Computed values

At the HSE06 hybrid DFT level, Sc on Zr's site in monoclinic ZrO2 (space group P21/c) (charge 0, spin 1/2, about C1 symmetry, nucleus: O with 2 Zr at 2.02 to 2.13 Å and 1 Sc at 2.06 Å, 2.79 Å from the atom with the most spin) (remark: a lower, rearranged state exists) shows a ¹⁷O principal hyperfine coupling constant (smallest in magnitude) of -0.02 MHz, a ¹⁷O A-tensor eigenvalue of intermediate magnitude of -0.17 MHz, a ¹⁷O principal hyperfine coupling constant (largest in magnitude) of -14.2 MHz and a core-polarization contribution to the ¹⁷O isotropic hyperfine coupling constant of 3.81 MHz.